Calculations on RbLiCrTe3 (P21/m) with r²SCAN+rVV10 yield a site moments (Cr) of 3.08 μB.